Crystal, Space group, Case, Method, Remark, Result
amorphous InGaZnO_x (In/Ga/Zn molar ratio 2/1/2), -, "O atom (bonded to 1 In, 2 Ga and 1 Zn; 2.92 Å from the defect) at an O vacancy holding one H (charge +1; as H on metal; the missing O was bonded to 1 In, 1 Ga and 1 Zn; nearest metals Ga at 1.7 Å, In at 2.3 Å, Zn at 2.4 Å, In at 3.3 Å and Zn at 3.3 Å)", r²SCAN, "not checked against measurements; a learned potential made the glass; without the cell's charged background, about 0.2 eV higher per unit of positive charge; with the core hole its sign may differ", "initial-state O 1s core-level shift (CLS) from the mean O binding energy in the defect-free film 0.79 eV; O 1s BE shift (initial state only, same atom, defective minus pristine) -0.05 eV"
V_O defect in the interface region of a-ZrO2 on a-Al2O3, -, "1.9 Å into the amorphous Al2O3 from interface 1, total charge +2, reaction: H in the O vacancy + H on a nearby anion → the vacancy + H2", HISS, one path at one site in one model; an end point may not be fully relaxed; the reactants have a lower arrangement; the products have a lower arrangement; not checked against measurements, reaction energy 0.17 eV
β-Ga2O3, -, "W-for-Ga substitution (WGa), charge +1, spin 1, on the Ga site with 6 O at a mean 2.00 Å, about C1 symmetry, nucleus: Ga with 6 O at 1.92 to 2.08 Å, 3.1 Å from the atom with the most spin", PBEsol on HSE06 geometries, the isotropic part lacks core polarization, ⁶⁹Ga isotropic hyperfine coupling 175 MHz; ⁶⁹Ga anisotropic hyperfine parameter b (A∥ = a + 2b) 1.91 MHz
"B+La co-substituted rocksalt AlN (cation-site fractions: 4.17% B, 4.17% La)", -, "fully relaxed, single Al44B2La2N48 SQS", r2SCAN+rVV10, -, V/N_cation 17.56 Å³
the reaction CH3CH2CH2C* → CH3CH2CHC* + H* on Rh(100), -, -, RPBE//rev-vdW-DF2, not checked against measurements, "energy change of the surface reaction, each species adsorbed on its own 0.12 eV"
Ni3Si, Pm-3m, "Pt migration by the vacancy mechanism, on Ni's site, paired with a vacancy of Ni", r²SCAN, this method missed its lab check; an upper bound, activation energy for diffusion with a frozen-in vacancy concentration 1.01 eV
"monoclinic HfO2(001) after amination, bearing bridging NH2 at 3.8 nm⁻² and bridging OH at 3.8 nm⁻²", -, "band of the antisymmetric Si-C stretch of CH3 bonded to Si (mixed with the rock of CH3 bonded to Si; 2 modes per cell) at the reacting site after the step N-H* + SiMe3(NMe2) → N-SiMe3* + HNMe2, 1.1 nm² surface cell", rev-vdW-DF2, such values missed their lab check in r2SCAN+rVV10; the product may have lower forms, ω_harm (intensity-weighted mean) 668 cm^-1
C on O's site with added H near the interface of amorphous SiO2 on amorphous InGaZnO4, -, 1.2 Å into the amorphous SiO2 from interface 1, HISS, one site in one model; includes a wider rearrangement of the stack; not checked against measurements, "energy released on binding a free H atom, with the Fermi level at the conduction-band minimum of amorphous InGaZnO4 4.52 eV"
"La- and Ta-codoped o-Hf0.5Zr0.5O2 (Pca2₁), La at 6.25% and Ta at 6.25% of the cation sublattice", -, "in-plane cell vectors of the polar phase's (001) plane scaled by +2% biaxial strain, own orientation of lowest energy, one special quasi-random Hf14Zr14La2Ta2O64 cell", LDA, not checked against measurements, smallest of the three pseudocubic lattice parameters 4.965 Å; intermediate pseudocubic lattice constant 5.135 Å; longest pseudocubic lattice constant 5.320 Å
C-type dysprosium sesquioxide, -, "Fe-for-Dy substitution, on the 8a site with 6 O neighbours at a mean 2.28 Å", HSE06, this method missed its lab check on levels, "ZPL (h⁺ capture at q = -1) 3.43 eV; Franck-Condon shift d_FC for capture of a hole by a center of charge -1 1.18 eV; mean phonon energy ħω for hole capture at q = -1 56 meV; S (Huang–Rhys, lower bound) for h⁺ capture at q = -1 21.0; classical nonradiative hole-trapping barrier (defect charge -1 before capture) 1.07 eV; emission maximum assuming radiative hole capture by a center of charge -1 2.25 eV"
the reaction cyclo[CH(SiCl2)CHCHCHCH]* → (Cp)* + SiCl2* on Si-terminated Mo5Si3(110), -, -, RPBE//rev-vdW-DF2, not checked against measurements, "energy change of the surface reaction, each species adsorbed on its own 0.21 eV"
"(110) surface of molybdenum, initially bare, with 1.2 fluorine atoms added per square nanometer", -, "recoil ejection of F from the surface, outward normal impulse on an outermost fluorine atom bound to the surface via 3 molybdenum neighbors, 0.84 nm² simulation cell at 0 K", r2SCAN molecular dynamics, not checked against measurements; the fragment may still share charge with the slab where its flight was stopped, "estimated residual outward kinetic energy of F after escape, for a recoil energy of 5.442 eV 0.14 eV"